According to PET-OMat-S (machine-learned potential), PdLa2As(001) [Cmcm, orthorhombic] (t_film = 4.4 Å) has a surface formation energy of 0.9 J m-2.
According to PET-MAD-S 1.6 (machine-learned potential), the (100) surface of CaPtSiGe2 [I4mm] (13.1 Å film) has a surface formation energy of 0.9 J m-2.